Computed values

[r²SCAN] ZnAlAsS (Pca2_1): density = 3.91 g/cm³, energy above competing phases = 7 meV/atom, cohesive energy = 3.52 eV/atom
[r²SCAN] Sr3Pd2Cu3 (Cmcm): density = 5.76 g/cm³, energy above competing phases = 44 meV/atom, cohesive energy = 3.46 eV/atom, states at Fermi level = 0.35 per eV per atom
[vdW-DF3-opt2] Ta2Te (P4/nmm): density = 12.62 g/cm³, energy above competing phases = -7 meV/atom, states at Fermi level = 0.81 per eV per atom
[r²SCAN] La2Ni2Rh (Immm): density = 8.46 g/cm³, energy above competing phases = 51 meV/atom, cohesive energy = 4.96 eV/atom, states at Fermi level = 0.85 per eV per atom
[r²SCAN] ordered Hf0.8Zr0.2N (I4/m): density = 12.44 g/cm³, energy above competing phases = 43 meV/atom, cohesive energy = 7.40 eV/atom, states at Fermi level = 0.30 per eV per atom
[r²SCAN+U] Sr16Mn7RhMo8O48 (P1): density = 5.57 g/cm³, energy above competing phases = 17 meV/atom
[PBEsol] V5Si (Cmmm): density = 6.13 g/cm³, energy above competing phases = 84 meV/atom, states at Fermi level = 0.92 per eV per atom
[r²SCAN+rVV10] Ba2Ni2Ga (R-3m): density = 5.48 g/cm³, energy above competing phases = 0 meV/atom, cohesive energy = 3.70 eV/atom, states at Fermi level = 0.77 per eV per atom
[r²SCAN+rVV10] Bi7AuAs8S24 (P1): density = 5.27 g/cm³, energy above competing phases = 67 meV/atom, cohesive energy = 3.22 eV/atom
[r²SCAN] HfNi4Pd (F-43m): density = 11.43 g/cm³, energy above competing phases = -14 meV/atom, cohesive energy = 5.28 eV/atom, states at Fermi level = 0.79 per eV per atom
[r²SCAN] Y2CoNi5 (R3m): density = 7.75 g/cm³, energy above competing phases = 37 meV/atom, cohesive energy = 4.79 eV/atom, states at Fermi level = 0.82 per eV per atom
[r²SCAN] STAS (Sr3Al3TaSi2O14): density = 4.55 g/cm³, energy above competing phases = -12 meV/atom, cohesive energy = 6.49 eV/atom
[r²SCAN] Sr3CaMn2O8 (P4mm): density = 5.16 g/cm³, energy above competing phases = 14 meV/atom, cohesive energy = 5.39 eV/atom
[r²SCAN] CdV2O6 (Pnma): density = 5.06 g/cm³, energy above competing phases = 49 meV/atom, cohesive energy = 5.30 eV/atom [measured: CdV2O6 (C2/m): density 4280 kg/m³]
[r²SCAN] cubic Ag2O (Pn-3m): density = 7.15 g/cm³, cohesive energy = 3.00 eV/atom [measured: density 7200 kg/m³, cohesive energy 849.32 kJ/mol (enthalpy of atomisation at 298 K)]
[r²SCAN] Sc5SbSe4 (R-3m): density = 5.16 g/cm³, energy above competing phases = 39 meV/atom, cohesive energy = 4.94 eV/atom, states at Fermi level = 0.54 per eV per atom
[r²SCAN] Lu4GeSe3 (I4/mmm): density = 9.29 g/cm³, energy above competing phases = -6 meV/atom, cohesive energy = 5.29 eV/atom, states at Fermi level = 0.30 per eV per atom
[r²SCAN] Sc3Ni4Al (R-3m): density = 5.65 g/cm³, energy above competing phases = 46 meV/atom, cohesive energy = 4.80 eV/atom, states at Fermi level = 0.62 per eV per atom
[r²SCAN] Bi7CrSi8O28 (P1): density = 6.31 g/cm³, energy above competing phases = 59 meV/atom, cohesive energy = 5.39 eV/atom
[r²SCAN] PbY3N2 (P6_3/mmc): density = 7.33 g/cm³, energy above competing phases = 26 meV/atom, cohesive energy = 5.64 eV/atom, states at Fermi level = 0.20 per eV per atom
[r²SCAN] Nb2Be (I4/mcm): density = 7.27 g/cm³, energy above competing phases = 13 meV/atom, cohesive energy = 5.67 eV/atom, states at Fermi level = 0.73 per eV per atom
[r²SCAN+rVV10] Ag2GeTe2Se (Imm2): density = 5.99 g/cm³, energy above competing phases = 58 meV/atom, cohesive energy = 3.09 eV/atom, states at Fermi level = 0.20 per eV per atom
[r²SCAN+U] double perovskite Ba2ZnMoO6: density = 6.62 g/cm³, energy above competing phases = -7 meV/atom
[r²SCAN+rVV10] PbBrF (P4/nmm): density = 7.74 g/cm³, energy above competing phases = -44 meV/atom, cohesive energy = 3.71 eV/atom
[r²SCAN] PuPdAl (Imma): density = 10.96 g/cm³, energy above competing phases = 10 meV/atom, cohesive energy = 4.34 eV/atom, states at Fermi level = 1.16 per eV per atom
[r²SCAN] SrCu2O2 (I4_1/amd): density = 5.61 g/cm³, energy above competing phases = 28 meV/atom, cohesive energy = 4.57 eV/atom [measured: density 5.51 g/cm³ (single crystal, direct density measurement)]
[r²SCAN] MgZr2Be2 (P4/mbm): density = 4.41 g/cm³, energy above competing phases = 59 meV/atom, cohesive energy = 4.21 eV/atom, states at Fermi level = 0.67 per eV per atom
[r²SCAN] Co28Al14Si28C (P3), without spin polarization: density = 5.54 g/cm³, cohesive energy = 4.92 eV/atom, states at Fermi level = 0.208 per eV per atom
[rev-vdW-DF2] BiInSe3 (R-3m), without spin polarization: density = 6.81 g/cm³
[r²SCAN+rVV10] Ba3Sb2O (Cmcm): density = 5.49 g/cm³, energy above competing phases = 91 meV/atom, cohesive energy = 4.21 eV/atom, states at Fermi level = 0.20 per eV per atom
[rev-vdW-DF2] Pt11GeS24 (R-3): density = 7.44 g/cm³, energy above competing phases = 1 meV/atom
[r²SCAN] MnRu14Rh (P4/mmm): density = 12.06 g/cm³, cohesive energy = 5.95 eV/atom